First-principles data

Ge1 La2 Pd4 Sb3 [P4̄m2, no. 115] was studied in LDA (remark: doubtful: it includes the strain energy of another functional's geometry), where its formation energy per atom equals -0.89 eV/atom.

Within HSE06, Fe2Pt5Zn [I4/mmm] (spins alternating (100) planes) is found to have a computed Eg of 0.00 eV.

Within PET-OMat-S (machine-learned potential), WMoIr2Ni4 [Amm2] is found to have a lowest optical-branch frequency at the BZ center (negative for an imaginary mode) of 98.19 cm^-1.

Within r²SCAN, Al6 Ba4 O12 Se1 [I4̄3m, no. 217] is found to have a B0 of 89 GPa.

Within r²SCAN, Nb4Zn3 [P6/mmm] is found to have a formation energy per atom of -0.16 eV/atom.

Within PET-OMat-S (machine-learned potential), Ba1 Ir1 Pd1 Si2 [I4̄m2, no. 119] is found to have an average volume per atom of 21.3 Å3/atom.

C2 Ga1 Si1 Zr4 [P6̄m2, no. 187] was studied in SevenNet-l3i5 (machine-learned potential) (remark: without LO-TO splitting), where its top zone-centre optical mode equals 496 cm^-1.

Al4B3P3As4 [R3m] (+1.5% uniaxial strain along [0001]) was studied in r²SCAN0, where its computed Eg equals 2.00 eV.